| Formula | Symmetry | System | Method | Remark | Result |
|---|---|---|---|---|---|
| Cs3PO4 | Pnma | - | r2SCAN meta-GGA | - | highest phonon frequency 1034 cm-1; highest longitudinal phonon frequency at gamma 1034 cm-1; mean phonon frequency 318 cm-1; Debye temperature of the mean phonon frequency 609 K; widest phonon gap 339 cm-1; zero point energy 59.1 meV/atom |
| wurtzite CdO | - | mobile electrons | HSE06 with spin–orbit coupling | - | Seebeck coefficient at 600 K (doping 1e+18 per cm³) -358 μV/K; Seebeck coefficient at 600 K (doping 1e+19 per cm³) -175 μV/K; Seebeck coefficient at 600 K (doping 1e+20 per cm³) -57 μV/K |
| Cd(C4H3N2Cl)2(SCN)2 | #2 | p-type conduction | r2SCAN with spin–orbit coupling | The holes are so heavy that they may hop rather than move in bands, which the calculation assumes | Seebeck coefficient at 600 K (doping 1e+18 per cm³) 759 μV/K; Seebeck coefficient at 600 K (doping 1e+19 per cm³) 561 μV/K; Seebeck coefficient at 600 K (doping 1e+20 per cm³) 362 μV/K; Seebeck coefficient at 600 K (doping 1e+21 per cm³) 156 μV/K |
| La2MoTe3O12 | #62 | - | r2SCAN meta-GGA | - | electronic permittivity 3.86; ionic permittivity 8.19; refractive index 1.97; birefringence 0.049; reflectance below the gap 0.106; electronic polarisability 34.3 Å³ per formula unit |